At the rev-vdW-DF2 level, ZrSiCSn [P3m1] (same cell size and shape as GeSiCSn) shows a mean NN distance of 2.224 Å and an average Zr-site bond length (first coordination sphere) of 3.035 Å.
According to PBE, a sheet of NbWS4 has a mean NN distance of 2.431 Å, a thickness excluding van der Waals radii of 3.137 Å, a lattice parameter along the a axis of 3.273 Å, a unit cell dimension b of 5.685 Å and an avg. NN distance at the W site (6 neighbors) of 2.429 Å.
At the r2SCAN level, layered perovskite rubidium lanthanum tantalate ((110) in-plane biaxial strain of +3%, no out-of-plane cell relaxation) shows a mean NN distance of 2.131 Å, a smallest first-neighbour distance of tantalum of 1.795 Å and a maximum distance from Ta to its first-shell neighbors of 2.013 Å.
At the PBEsol level, FeCoMnNi [Pmmm] (on the lattice of FeCoPtNi) shows a mean NN distance of 2.544 Å and an avg. NN distance at the Mn site (12 neighbors) of 2.564 Å.
At the PBEsol level, Co2Zr [Fd-3m] ((001) in-plane biaxial strain of +1.5%, no out-of-plane cell relaxation) shows a mean NN distance of 2.560 Å, a smallest first-neighbour distance of zirconium of 2.830 Å and a maximum distance from Zr to its first-shell neighbors of 2.978 Å.
According to PBE, AlTa [P4/mmm] (same cell size and shape as VAl) has a mean NN distance of 2.668 Å and an avg. NN distance at the Ta site (12 neighbors) of 2.726 Å.
According to rev-vdW-DF2, WNbTe4 [P-6m2] (under uniaxial strain of +2% in the [1-100] direction, other dimensions fixed) has a mean NN distance of 2.774 Å, a smallest first-neighbour distance of tellurium of 2.751 Å and a maximum distance from Te to its first-shell neighbors of 2.808 Å.
At the PBEsol level, Ni4SiGe [P-6m2] (on the lattice of Pd4SiGe) shows a mean NN distance of 2.501 Å and an average Ni-site bond length (first coordination sphere) of 2.734 Å.
According to PBE, Tl3CdNa4 [P-4m2] ((100) in-plane biaxial strain of -3%, no out-of-plane cell relaxation) has a mean NN distance of 3.175 Å and a smallest first-neighbour distance of cadmium of 3.152 Å.
According to r2SCAN, BiAuCs2I6 [P4/mmm] (same cell size and shape as Cs2AuInI6) has a mean NN distance of 3.163 Å and an avg. NN distance at the Bi site (6 neighbors) of 2.981 Å.
According to PBEsol, TaCuS3 [Pnma] ((001) in-plane biaxial strain of +2.4%, no out-of-plane cell relaxation) has a mean NN distance of 2.278 Å, a smallest first-neighbour distance of sulfur of 2.263 Å and a maximum distance from S to its first-shell neighbors of 2.706 Å.
At the PBEsol level, Cd3Mg5S8 [P-4] (under uniaxial strain of +1% in the [100] direction, other dimensions fixed) shows a mean NN distance of 2.467 Å, a smallest first-neighbour distance of sulfur of 2.449 Å and a maximum distance from S to its first-shell neighbors of 2.535 Å.
At the PBE level, rutile manganese difluoride [P42/mnm] (same cell size and shape as FeF2) shows a mean NN distance of 2.039 Å and an avg. NN distance at the Mn site (6 neighbors) of 2.098 Å.
According to PBEsol, Ni2CoPtSi4 [Pm] (same cell size and shape as PtPdNi2Si4) has a mean NN distance of 2.322 Å and an avg. NN distance at the Co site (10 neighbors) of 2.550 Å.
According to rev-vdW-DF2, a 2D form of GeSb2Se2Te2 (strained +2.4% along both in-plane axes) has a mean NN distance of 2.896 Å, a thickness excluding van der Waals radii of 10.59 Å, a smallest first-neighbour distance of selenium of 2.697 Å and a maximum distance from Se to its first-shell neighbors of 2.850 Å.
At the PBEsol level, chalcopyrite magnesium silicon nitride [I-42d] (under uniaxial strain of +3% in the [110] direction, other dimensions fixed) shows a mean NN distance of 1.852 Å, a smallest first-neighbour distance of magnesium of 2.116 Å and a maximum distance from Mg to its first-shell neighbors of 2.140 Å.
According to PBEsol, AgNb [P4/mmm] ((001) in-plane biaxial strain of +3%, no out-of-plane cell relaxation) has a mean NN distance of 2.825 Å, a smallest first-neighbour distance of silver of 2.825 Å and a maximum distance from Ag to its first-shell neighbors of 2.998 Å.
According to PBE, AlMg14Sb [P-6m2] ((10-10) in-plane biaxial strain of -3.6%, no out-of-plane cell relaxation) has a mean NN distance of 3.016 Å, a smallest first-neighbour distance of magnesium of 2.992 Å and a maximum distance from Mg to its first-shell neighbors of 3.193 Å.
According to PBEsol, BiInOF5 [C2/m] (same cell size and shape as InSbOF5) has a mean NN distance of 2.143 Å and an avg. NN distance at the Bi site (6 neighbors) of 2.189 Å.
According to PBEsol, NbTiGe2Si2 [C2] ([010], [100] shear strain component = +0.75%) has a mean NN distance of 2.577 Å, a smallest first-neighbour distance of titanium of 2.596 Å and a maximum distance from Ti to its first-shell neighbors of 3.297 Å.
At the PBEsol level, Ni2CoIrSi4 [Pm] (same cell size and shape as IrPdNi2Si4) shows a mean NN distance of 2.335 Å and an avg. NN distance at the Co site (10 neighbors) of 2.529 Å.
According to PBE, a 2D form of Cd3GeSSe2Te has a mean NN distance of 2.722 Å, a thickness excluding van der Waals radii of 3.589 Å, a lattice parameter along the a axis of 3.986 Å, a unit cell dimension b of 7.873 Å and an avg. NN distance at the Cd site (5 neighbors) of 2.841 Å.
At the PBEsol level, Mg2AsI [R3m] (+3% biaxial strain in the (0001) plane, other dimensions held) shows a mean NN distance of 2.644 Å, a smallest first-neighbour distance of iodine of 2.984 Å and a maximum distance from I to its first-shell neighbors of 3.361 Å.
At the LDA level, CdSiAs2 [P3m1] (on the lattice of PbSiAs2) shows a mean NN distance of 2.459 Å and an avg. NN distance at the Cd site (4 neighbors) of 2.592 Å.